## Na2AgAl3O6 (C2/c)
r2SCAN+D3(BJ) results
E_form: -2.6 eV/atom

## Ga₅N₂P₂As (Cm)
MACE-MPA-0 (machine-learned potential) results
E_form: -0.2 eV/atom

## Ru₂Ta₂CN₃ (P3m1)
MACE-MPA-0 (machine-learned potential) results
E_form: -0.2 eV/atom

## Ni₃PdSi₄ (Pm)
DFT-PBEsol results
E_form: -0.6 eV/atom